As<sub>4</sub>SiSr<sub>4</sub> [P4<sub>2</sub>/nmc, #137]
functional: r2SCAN+rVV10
shear elastic modulus: 29.8 GPa
Young's modulus E: 74.0 GPa
Poisson ratio (ν): 0.24
mass density: 4.39 g/cc
bulk modulus: 47.9 GPa
universal anisotropic index: 0.23

ErNiSi<sub>3</sub> [Cmmm, #65]
functional: r2SCAN
shear elastic modulus: 94.2 GPa
Young's modulus E: 228 GPa
Poisson ratio (ν): 0.21
mass density: 6.47 g/cc
bulk modulus: 130 GPa
universal anisotropic index: 0.12

AlNa<sub>3</sub>S<sub>3</sub> [P2<sub>1</sub>/c, #14]
functional: r2SCAN
shear elastic modulus: 12.3 GPa
Young's modulus E: 32.4 GPa
Poisson ratio (ν): 0.32
mass density: 2.05 g/cc
bulk modulus: 28.9 GPa
universal anisotropic index: 0.95

AgC<sub>5</sub>O<sub>3</sub>NH<sub>4</sub>S [C2, #5]
functional: r2SCAN+rVV10
shear elastic modulus: 8.2 GPa
Young's modulus E: 22.5 GPa
Poisson ratio (ν): 0.38
mass density: 2.82 g/cc
bulk modulus: 23.8 GPa
universal anisotropic index: 7.1

CaScSn [P4/nmm, #129]
functional: r2SCAN
shear elastic modulus: 31.1 GPa
Young's modulus E: 76.3 GPa
Poisson ratio (ν): 0.23
mass density: 3.94 g/cc
bulk modulus: 46.6 GPa
universal anisotropic index: 0.03

P<sub>4</sub>SSc<sub>5</sub> [I4/m, #87]
functional: r2SCAN
shear elastic modulus: 74.0 GPa
Young's modulus E: 179 GPa
Poisson ratio (ν): 0.21
mass density: 3.40 g/cc
bulk modulus: 104 GPa
universal anisotropic index: 0.27

pakhomovskyite (Co<sub>3</sub>(PO<sub>4</sub>)<sub>2</sub>·8H<sub>2</sub>O)
functional: r2SCAN+U+rVV10
shear elastic modulus: 30.2 GPa
Young's modulus E: 76.3 GPa
Poisson ratio (ν): 0.26
mass density: 2.91 g/cc
bulk modulus: 49.2 GPa
universal anisotropic index: 0.79
measured: density = 2.769 g/cm³ (298 K)

Ga<sub>5</sub>Ni<sub>2</sub>Y [Immm, #71]
functional: r2SCAN
shear elastic modulus: 52.9 GPa
Young's modulus E: 137 GPa
Poisson ratio (ν): 0.29
mass density: 7.22 g/cc
bulk modulus: 108 GPa
universal anisotropic index: 0.24